First-principles data

With RPBE, we obtain for interstitial F at the Σ7 (321)[-111] symmetric tilt grain boundary in CsCl-type RuAl (A = 1.00 nm² per solute) (remark: not checked against measurements) a free-surface minus interface segregation energy per solute atom (Rice-Wang, negative = embrittling), with the solute at its as-cleaved surface site of -2.45 eV.
With RPBE, we obtain for interstitial H at the RuAl(110)/Ti-terminated TiN(111) interface (area per solute 1.64 nm², supercell with 13:21 surface cells, rotation angle 11.3°, in-plane strains in TiN of 1.7% and -1.2%) (remark: the same calculation in r2SCAN missed its lab check; an idealized interface, with no sites tried inside the TiN; the conductor would break within itself first) a Δ(2γ_int) per solute atom in the Rice-Wang model, solute on the TiN fracture surface (negative = embrittling) of -1.03 eV.
With DFT (r2SCAN), we obtain for nickel at the Σ19 (116)[1$\bar{1}$0] symmetric tilt boundary of body-centered cubic Mo (A = 0.61 nm² per solute) (remark: only its sign was checked against measurements) an effect of solute on work of separation, per solute atom, Rice-Wang (positive = cohesion-enhancing, negative = embrittling), ground-state solute site on either fracture surface of 0.02 eV and a W$_{sep}$(segregated) − W$_{sep}$(clean), solute at the lowest-energy site on either fracture surface of 0.01 J m-2.
With DFT (PBEsol), we obtain for interstitial H at the Σ5 (310)[001] STGB in CaF2-type CoSi$_2$ (A = 0.89 nm² per solute) (remark: not checked against measurements; the fracture surfaces are metastable) a free-surface minus interface segregation energy per solute atom (Rice-Wang, negative = embrittling), with the solute at its as-cleaved surface site of -0.54 eV.
With RPBE, we obtain for interstitial C at the Σ9 (221)[1$\bar{1}$0] STGB in NiAl (CsCl type) (A = 0.74 nm² per solute) (remark: not checked against measurements; the cut leaves faces that lie above the crystal's plain ones) an effect of solute on work of separation, per solute atom, Rice-Wang (positive = cohesion-enhancing, negative = embrittling), ground-state solute site on either fracture surface of -1.17 eV.
Calculations on fluorine at the coincidence-lattice interface of rhodium (111) with the (0001) face of β-phase Si$_3$N$_4$ (area per solute 1.56 nm², supercell with 25:3 surface cells, rotation angle 30°, in-plane strains in Si$_3$N$_4$ of 2% and 2%) with RPBE (remark: the same calculation in r2SCAN missed its lab check; an idealized interface, with no sites tried inside the Si3N4; includes a transfer of charge that parted faces wouldn't have) yield a Δ(2γ_int) per solute atom in the Rice-Wang model, solute on the Si$_3$N$_4$ fracture surface (negative = embrittling) of -2.39 eV.
Calculations on F in an interstitial site at the coincidence boundary between WSi$_2$(110) (tetragonal) and SiC(111) (3C polytype, Si-terminated) (area per solute 0.71 nm², supercell with 4:9 surface cells, rotation angle 0.2°, in-plane strains in SiC of -1.7% and -2.5%) with DFT (r2SCAN) (remark: this method missed its lab check; an idealized interface, with no sites tried inside the SiC; includes a transfer of charge that parted faces wouldn't have) yield a Δ(2γ_int) per solute atom in the Rice-Wang model, solute on the SiC fracture surface (negative = embrittling) of -3.66 eV and a segregation-induced change in W$_{sep}$ per unit area (solute staying on the SiC fracture surface) of -0.83 J m-2.
With DFT (r2SCAN), we obtain for P-for-Si substitution at the (103)[010] symmetric tilt grain boundary in MoSi$_2$ with the C11b structure (A = 0.99 nm² per solute) (remark: not checked against measurements) a free-surface minus interface segregation energy per solute atom (Rice-Wang, negative = embrittling), with the solute at its as-cleaved surface site of -0.73 eV, a ΔW$_{sep}$ per unit area, no solute redistribution after cleavage of -0.12 J m-2 and a solute segregation energy to the free surface of MoSi$_2$, substitutional bulk reference, no migration to another surface site after cleavage (negative favours segregation) of -0.77 eV.
With DFT (PBEsol), we obtain for interstitial N at the metastable form of the coincidence interface of Al-terminated θ-CuAl2(001) with Ta-terminated WC-type TaN(0001) (area per solute 1.08 nm², supercell with 3:15 surface cells, rotation angle 15°, in-plane strains in TaN of 0.1% and -3.7%) (remark: the same calculation in r2SCAN missed its lab check; an idealized interface, with no sites tried inside the TaN; the clean interface may be only metastable; the conductor would break within itself first; the fracture surfaces are metastable) a Δ(2γ_int) per solute atom in the Rice-Wang model, solute on the TaN fracture surface (negative = embrittling) of -1.00 eV.
Calculations on Mg at the Σ7 (321)[-111] symmetric tilt grain boundary in fcc Cu (one solute atom per 0.96 nm²) with RPBE (remark: only its sign in r2SCAN was checked against measurements) yield an effect of solute on work of separation, per solute atom, Rice-Wang (positive = cohesion-enhancing, negative = embrittling), ground-state solute site on either fracture surface of 0.07 eV.
With DFT (r2SCAN), we obtain for S-for-Si substitution at the (112)[1$\bar{1}$0] symmetric tilt grain boundary in WSi$_2$ with the C11b structure (A = 0.82 nm² per solute) (remark: not checked against measurements) an effect of solute on work of separation, per solute atom, Rice-Wang (positive = cohesion-enhancing, negative = embrittling), ground-state solute site on either fracture surface of -0.91 eV, a W$_{sep}$(segregated) − W$_{sep}$(clean), solute at the lowest-energy site on either fracture surface of -0.18 J m-2 and a free-surface segregation energy ΔE$_{seg}$^FS in WSi$_2$, relative to the solute on a substitutional bulk site, for the most stable site on either fracture surface (negative = segregation favored) of -3.11 eV.
Calculations on interstitial O at the metastable form of the coincidence interface of C54 TiSi2(001) with N-terminated TiN(111) (interfacial area of 1.38 nm² per solute, 7:19 surface-cell matching, rotated 4.2°, strains of -3.1% and -3.6% applied to TiN, a the shortest and c the longest lattice axis) with DFT (PBEsol) (remark: the same calculation in r2SCAN missed its lab check; an idealized interface, with no sites tried inside the TiN; the clean interface may be only metastable; the fracture surfaces are metastable; the conductor would break within itself first) yield a Δ(2γ_int) per solute atom in the Rice-Wang model, solute on the TiN fracture surface (negative = embrittling) of 3.59 eV.